Simulation summary

HSE06 on r²SCAN geometries gives an O atom (bonded to 1 In and 2 Zn; 3.75 Å from the defect) at an O vacancy (charge +2; the missing O was bonded to 1 In and 3 Zn; nearest metals In at 2.2 Å, Zn at 2.3 Å, Zn at 2.4 Å, Zn at 2.5 Å and Ga at 3.6 Å) in low-density amorphous InGaZnO4 (5.24 g/cm³) (remark: such values missed their lab check; a learned potential made the glass; includes a lasting rearrangement of the glass; the sign means little, as η is near 1) a nuclear quadrupole coupling constant C_Q of ¹⁷O of 4.32 MHz.